First-principles data

clean Ta(110), surface Ta atom (bonded to 9 Ta, and to N of the adsorbate; 0.1 Å above the adsorbate-free surface's top heavy atom) beside reacted NO (split into N (on Ta) and O (on Ta)), adsorption density 0.81 nm⁻² | PBEsol ΔSCF on r2SCAN+rVV10 geometries (remark: other products may be lower) | binding energy of the Ta 4f7/2 photoemission line (zero at the Fermi level, calibrated using one measured line) 22.02 eV | XPS chemical shift of Ta 4f7/2 from the substrate component 0.45 eV